Computed values

crystal & space group & system & theory & remark & result \\
\hline
CoPS & Pmn21 & (010) surface, 17.5 Å film & r²SCAN & - & mean NN distance 2.168 Å; slab thickness between the outermost nuclei 17.27 Å; minimum interatomic distance 2.096 Å \\
Br4 Cu1 Ga1 & #5 & - & revM06 & - & calculated band gap 5.3 eV \\
C1 Ge3 Si4 & #156 & (11$\bar{2}$0) face, d$_{slab}$ = 3.7 Å & r2SCAN+rVV10 & doubtful: it includes the strain energy of another functional's geometry & specific surface energy 0.7 J/m2 \\
Ca1 Mg3 Sr2 & #123 & - & r²SCAN & - & density of states N(E) averaged over approximately E$_F$ ± 0.2 eV 0.849 states/eV per atom \\